Computed values

Crystal & Space group & System & Functional & Remark & Result \\
\hline
gas-phase reaction of the precursor Rh(C$_{2}$H$_{4}$)$_{2}$(acac) with the co-reactant CH$_{3}$OH, giving RhH(C$_{2}$H$_{4}$)$_{2}$(CH$_{3}$O)(acac) by oxidative addition & - & acac: acetylacetonate & ωB97M-V//ωB97X-D3(BJ) & this method missed its lab check on activation energies & enthalpic barrier at 298 K from infinitely separated reactants along the singlet reaction path 160.1 kJ/mol \\
one F atom on free-standing monolayer h-BN with a single N vacancy & - & the relaxed defect's two sides differ, and one is called the upper, at the transition state for passing through & r2SCAN+rVV10 & - & frozen-sheet ν̃_harm of the highest guest mode 612 cm^-1; 2nd highest harmonic normal-mode frequency of the guest with all host atoms fixed 364 cm^-1 \\
first intermediate in the aqueous oxidation of the In-As bond of In(OH)$_{2}$(H$_{2}$O)-AsH$_{2}$ (a cluster model of InAs) by H$_{2}$O$_{2}$ & - & 4 further explicit waters, etchant at 1 mol/L, multistep oxidation; at this point: with the bond whole and no new group other than water on the metal after the oxidant has split & ωB97M-V/SMD//B3LYP-D4 & - & In-As Wiberg bond order (bond to the leaving group) 0.67; IAO atomic charge at the In centre 1.40 e; leaving-arsenic IAO charge 0.81 e \\
the reaction H2O2* → OOH* + H* on Ir(111) precovered with 3.1 acac per nm² & - & 1.61 nm² cell, acac: acetylacetonate & harmonic transition-state theory on rev-vdW-DF2 & this method missed its lab check on clean surfaces' barriers; the layer has a lower arrangement that the search missed; the search may have missed a lower arrangement of the layer & log10(k$_{f}$/s⁻¹) at 200 °C 8.0; log10(k$_{f}$/s⁻¹) at 300 °C 8.6; log10(k$_{f}$/s⁻¹) at 400 °C 9.0 \\
P-4m2 phase of InAlP$_{2}$ with beryllium substituted for 6.25% of its indium atoms (6.8×10²⁰ dopants per cm³) & - & ordered alloy at its undoped r2SCAN lattice constants, regularly spaced neutral dopants with local -42m symmetry & r2SCAN & not checked against measurements & ⟨d$_{NN}$⟩ around Be 2.259 Å; Be off-center displacement 0.00 Å; avg. NN bond length of the replaced host atom (undoped) 2.538 Å \\
elemental silicon & Fd$\bar{3}$m & Re dopant on the Si lattice site at the positive (interstitial) Frank partial, Burgers vector 1/3⟨111⟩, line along ⟨110⟩, fault plane (111), core structure: 5/7 ring, with every atom fourfold, one defect per 15.4 Å of line & r2SCAN & - & nearest-neighbor distance of Re in bulk, q = -1 2.34 Å; q_Löwdin(Re), bulk, defect charge -1 0.06 e \\
an O vacancy near the interface of Si2N2O on Si(001) & - & 2.7 Å into the amorphous Si2N2O from interface 1, at a site bonded to 2 Si, Fermi level at the VBM of Si, against O2 molecules & HSE06 & one site in one model; the defect moves or rebonds away from this site; not checked against measurements & formation energy for a defect charge of 0 4.63 eV \\
titanium disilicide & Cmcm & vacancy-assisted molybdenum migration, substituting for Ti, with an Ti vacancy partner, cell setting a < c < b, rich conditions bounded by the elemental phases or by spontaneous vacancy formation, other compounds neglected & PBEsol on r2SCAN geometries & the same calculation in r2SCAN missed its lab check; diffusion in real samples may be far faster & activation energy of diffusion with equilibrium vacancies, Ti-rich 7.98 eV; activation energy of diffusion with equilibrium vacancies, Si-rich 5.96 eV \\
relaxed-Si$_{0.75}$Ge$_{0.25}$(001)/SiO$_{2}$ heterostructure & - & Ge atom (bonded to 3 Si at 2.34 to 2.42 Å; 0.0 Å from the defect's centre; 0.6 Å into the Si0.75Ge0.25 from the interface) at a Ge dangling bond (backed by three Si) (charge 0; spin moment 1 μB; 0.6 Å into the Si0.75Ge0.25 from the interface) in a stack & HSE06 & one small model of the interface; the alloy is an ordered stand-in & germanium partial atomic charge (IAO scheme, ground state) -0.09 e \\
O vacancy near the interface of HfO$_{2}$/SiO$_{2}$ on Si(110) & - & 1.2 Å past interface 1, in the a-SiO$_{2}$ film covering the top (110) face of Si, site's bonded neighbours: 2 Si & HSE06 & one site in one model; one charge is only metastable; a charge may be bound only by the small cell; this method missed its lab check & vertical charge transition level above the Si VBM (charge -2 → -1) 1.59 eV; reorganization energy in the final charge state, q = -2 → -1 0.21 eV; mass-weighted structural difference between the equilibrium geometries in charge states -1 and -2 3.5 amu^½ Å \\
the reaction RhF6* → RhF5* + F* on Si-terminated MnP-type RhSi(011) (axes b < a < c) precovered with 7.6 CH3 per nm² & - & 1.58 nm² cell & RPBE//rev-vdW-DF2 & the layer rearranges into a higher form than its reference, and a lower one may exist; the search may have missed a lower arrangement of the layer; any barrier to entering the layer is left out & saddle-point energy with respect to the gaseous reactant -2.36 eV \\
amorphous InGaZnO4 (cooled at 270 K/ps) & - & O atom (of a hydroxyl; neighbours In at 2.15 Å (which has 5 O), In at 2.19 Å (6 O); H at 0.972 Å; 0.97 Å from the defect) at interstitial H (charge +1; as a hydroxyl; nearest metals Zn at 2.6 Å, In at 2.6 Å, In at 2.7 Å, Ga at 3.4 Å and Ga at 3.4 Å) & r2SCAN with a full core hole & such values missed their lab check; a learned potential made the glass & O K-edge absorption onset shift relative to the same atom without the defect 2.54 eV; O K-edge NEXAFS centroid shift referenced to the same atom without the defect 0.94 eV \\
Cu & Fm-3m & solute Co on the (111) surface, unreconstructed, with the A step (close-packed, with a square microfacet), on the vicinal (557) surface with terraces 12.4 Å wide, one Co per 7.6 Å of step, with Co in place of a top-layer Cu atom at the step's foot & PBEsol & - & magnetic moment on the Co atom 1.4 Bohr magnetons \\
monoclinic HfO2 & P21/c & Si on Hf's site next to W on Hf's site, net spin 0 μB at charge +2 and 1 μB at charge +1 & HISS & the host also self-traps holes; such values missed their lab check & vertical luminescence energy for valence-band hole capture, initial defect charge +1 2.53 eV; optical ionization energy (vertical) for hole detrapping from charge +2 4.53 eV \\
slab model of the orthorhombic Pca21 Hf$_{0.5}$Zr$_{0.5}$O$_{2}$ (101) surface (free-standing, 8 cation layers) & - & polarization along the c axis, alternating Hf/Zr layers, OH⁻ added to the positive side and H⁺ to the negative side, 1 of each per 37 Å² surface cell & one-shot HSE06 on r2SCAN+rVV10 orbitals and geometries & not checked against measurements; the bare film is only metastable & formation energy per pair of surface charges from the clean film and H$_{2}$O (negative when energetically favoured) -2.780 eV \\
gold dialuminide & Fm$\bar{3}$m & vacancy-assisted tungsten migration, replacing aluminum, with an aluminum-site vacancy as its partner & PBEsol on r2SCAN geometries & the same calculation in r2SCAN missed its lab check & activation energy of diffusion at a fixed vacancy concentration 1.32 eV \\
α-Al2O3 & R-3c & C on Al's site next to F on O's site, charge +1, spin 1/2, about C1 symmetry, nucleus: O with 1 C at 1.40 Å and 3 Al at 1.98 to 2.19 Å, 1.4 Å from the atom with the most spin & r2SCAN on HSE06 geometries & in a test radical the isotropic part was over 25% off the all-electron value & isotropic ¹⁷O HFCC -23.7 MHz; uniaxial hyperfine constant b of the oxygen-17 nucleus (A∥ = a + 2b) -13.2 MHz \\
amorphous multicomponent oxide with In, Ga and Zn cations in a mole ratio of 1:4:1 & - & O atom (bonded to 2 Ga and 1 Zn; 2.54 Å from the defect) at an O vacancy holding two H (charge 0; as two H on metals; the missing O was bonded to 3 Ga and 1 Zn; nearest metals Ga at 1.7 Å, Ga at 2.0 Å, Ga at 2.4 Å, Zn at 2.7 Å and Ga at 3.5 Å) & r2SCAN & not checked against measurements; a learned potential made the glass; with the core hole its sign may differ & ΔE$_{B}$(O 1s, initial state) with respect to the pristine-film O average 0.07 eV; initial-state O 1s core-level binding energy shift relative to the same atom in the defect-free structure 0.16 eV \\
SiH3(NMe2) adsorbed on graphite(0001) & - & molecular adsorbate, areal density 0.77 nm⁻² & r2SCAN+rVV10 & - & Q$_{Bader}$(adsorbate), net 0.01 e; Δφ upon adsorption -0.04 eV \\
H interstitial near the Si(001) interface with HfO$_{2}$ & - & 0.8 Å into the amorphous HfO2 from interface 2, the lower (001) face of Si against HfO2, bonded to 1 O at charge +1, bonded to 2 Hf at charge -1 & HISS & one site in one model; one charge is only metastable; its rebonding leaves an atom further out short of a bond; the same calculation in HSE06 missed its lab check & E(+1/0) − E$_{V}$, with E$_{V}$ of Si 2.32 eV \\
Si$_{4}$O$_{5}$N$_{2}$/Si(001) stack & - & Si atom (bonded to 1 H at 1.47 Å, 2 O at 1.61 to 1.62 Å and 1 N at 1.72 Å; 1.9 Å from the defect's centre; 4.6 Å into the amorphous Si4O5N2 from the other interface) at an O vacancy (charge +1; spin moment 1 μB; 4.7 Å into the amorphous Si4O5N2 from the interface) in a stack & HSE06 ΔSCF & atoms' shifts narrowly missed their lab check; one small model of the interface; the mean of any spin-split line; atoms move off their sites; a bond of the stack has broken; the frozen core made Si's shifts 12% too large in test molecules & XPS binding-energy shift of Si 2p from the same atom's defect-free value -0.72 eV \\
a-GaZnO (Ga:Zn = 5:1) & - & Ga atom (bonded to 4 O; to 5 O without the defect; 3.67 Å from the defect) at an O vacancy (charge +2; the missing O was bonded to 3 Ga and 1 Zn; nearest metals Zn at 2.3 Å, Ga at 2.4 Å, Ga at 2.5 Å, Ga at 2.6 Å and Ga at 3.2 Å) & r2SCAN & such values missed their lab check; a learned potential made the glass; includes a lasting rearrangement of the glass & C_Q (e²qQ/h) of ⁷¹Ga -16.1 MHz; electric-field-gradient (EFG) asymmetry η 0.66 \\
In on As's site near the interface of HfO2 on In-terminated InAs(001) & - & 1.1 Å into the InAs from interface 2, the lower cation-terminated (001) face of InAs against HfO2, at a site bonded to 4 In & HISS & one site in one model; includes a wider rearrangement of the stack; its depth differs with its charge; the same calculation in HSE06 missed its lab check & effective correlation energy U_eff at charge state 0 0.39 eV \\
reaction Cu(CF3C(O)CC(CF3)O)(hfac)* → Cu(hfac)* + CF3C(O)CC(CF3)O* on Al/Cu-terminated θ-CuAl2(101) & - & hfac: hexafluoroacetylacetonate & harmonic transition-state theory on rev-vdW-DF2 & this method missed its lab check on barriers; the surface itself rearranges & log10(k$_{f}$/s⁻¹) at 200 °C 9.6; log10(k$_{f}$/s⁻¹) at 300 °C 10.1; log10(k$_{f}$/s⁻¹) at 400 °C 10.5 \\